Compound & Space group & System & Method & Result \\
\hline
SrCuS2O6 & P21/c & - & r²SCAN & D_calc 3.67 g/cm^3; ΔE vs. competing phases 81 meV/atom; atomization energy per atom 4.63 eV/atom \\
HfTi5Cr6Ge6 & Amm2 & - & r²SCAN & magnetization M 0.6 μ_B/atom \\
AuAl5Si4 & P-4m2, no. 115 & - & r²SCAN & heat of formation 0.0 eV/atom \\
CuCoF3 & C2/m, no. 12 & - & r2SCAN+U & heat of formation -1.8 eV/atom \\
rutile titanium dioxide & P4_2/mnm, no. 136 & - & r2SCAN+U & magnetization M 0.0 μ_B/atom \\
Ti3Ru8B6 & Pbam, no. 55 & spin-paired calculation & r²SCAN & cell volume per atom 11 Å³/atom \\
MgHgSe2 & Pmn21 & - & HSE06 & calculated bandgap energy 1.3 eV \\
Mg5Nb2O10 & P-1 & no spin & r²SCAN & cell volume per atom 11 Å³/atom \\
ZrNbO3N & P21 & - & AFQMC on cohesion (against r2SCAN) & cohesive energy correction ΔE_coh from AFQMC 0.15 eV/atom \\
MgHgZn2Te4 & I-42m, no. 121 & - & r2SCAN+rVV10 & calculated bandgap energy 1.5 eV \\
Co2IrO4 & P-3m1, no. 164 & - & r2SCAN+U & D_calc 8.15 g/cm^3; ΔE vs. competing phases 147 meV/atom; DOS(EF) 0.40 per eV per atom \\
Ga5BiP4 & P3m1, no. 156 & - & r2SCAN+rVV10 & heat of formation -0.4 eV/atom \\